Within scalar-relativistic CCSD(T), an isolated neutral Mn–Tl atom pair (lowest electronic state found, head-on collision, by centre-of-mass energy) (remark: not checked against measurements; lacks spin-orbit coupling, which matters here) is found to have a classical turning point at 1 eV of 2.252 Å, a classical turning point at 3 eV of 2.037 Å, a classical turning point at 10 eV of 1.738 Å, a classical turning point at 30 eV of 1.463 Å and a classical turning point at 100 eV of 1.152 Å.

Within r2SCAN ΔSCF on r2SCAN+rVV10 geometries, a surface O atom (bonded to 3 Hf; 4.7 Å below the adsorbate-free surface's top heavy atom; one of 3 alike) beside intact adsorbed acetylacetone (enol) on fluorinated monoclinic HfO2(-111), with 18.3 F per nm² (coverage 0.76 per nm²) (remark: its lab check passed, but had no case like this; the surface is metastable, as it has a lower form; a bond of the surface opens) is found to have an O 1s core ionization energy (relative to the vacuum level of the surface with no adsorbate, calibrated using one experimental peak) of 537.37 eV, an oxygen 1s core-electron binding energy shift (ΔCEBE) from the same level in the substrate of -0.47 eV, an initial-state part of BE(O 1s) − BE(substrate O 1s) of -0.35 eV and a final-state contribution to the O 1s core-level shift relative to the substrate peak of -0.12 eV.

Within r2SCAN meta-GGA, an In atom (neighbours O at 2.05, 2.15, 2.21, 2.23 and 2.56 Å; nearest metal Zn at 3.14 Å; 1.99 Å from the defect) with the most spin in its sphere at an O vacancy (charge +1; the missing O was bonded to 2 In and 1 Zn; nearest metals Zn at 1.9 Å, In at 2.0 Å, In at 2.0 Å, Ga at 3.3 Å and Zn at 3.6 Å) in amorphous InGaZnO$_4$ generated with a cooling rate of 3 K/ps (remark: not checked against measurements; a learned potential made the glass; this method's Ga and In couplings were 30 to 70% too small in two measured radicals; the isotropic part lacks core polarization; this form is never the stable one in HSE06) is found to have an isotropic part of the ¹¹⁵In hyperfine tensor of 1416 MHz, a ¹¹⁵In A-tensor principal value (smallest by absolute value) of 1376 MHz, an intermediate-magnitude principal value of the ¹¹⁵In hyperfine tensor of 1380 MHz and a ¹¹⁵In hyperfine interaction along the principal axis of strongest coupling of 1494 MHz.

Within HISS, a Si dangling bond (backed by two Si and one Ge) with added F near the interface of HfO2/SiO2 on Si0.75Ge0.25(001) strained to Si (0.5 Å into the Si0.75Ge0.25 from interface 1, the upper (001) face of Si0.75Ge0.25 against SiO2) (remark: one site in one model; the site was built around H, so may be tight; a lower structure may be missing; not checked against measurements) is found to have a fluorine binding energy (positive when bound, relative to the free atom) for a charge-conserving reaction at q = 0 of 5.79 eV, a F binding energy E$_b$ (free-atom reference, E$_F$ at the Si$_{0.75}$Ge$_{0.25}$ VBM, positive = bound) of 5.79 eV, a BE w.r.t. free F atom (positive = bound, midgap E$_F$ in Si$_{0.75}$Ge$_{0.25}$) of 5.79 eV and a F binding energy E$_b$ (free-atom reference, positive if bound, E$_F$ at the Si$_{0.75}$Ge$_{0.25}$ CBM) of 5.51 eV.